Q: What does rev-vdW-DF2 give for ordered Zr<sub>0.5</sub>Hf<sub>0.5</sub>Br<sub>2.5</sub>Cl<sub>0.5</sub> [#8]?
A: The ΔH<sub>f</sub> is -1.67 eV per atom.

Q: What does DFT-PBEsol give for a (001)-oriented surface of Co<sub>2</sub>CuAl [#15] (6.2 Å thick film)?
A: The total magnetic moment per atom is 0.64 μB/atom.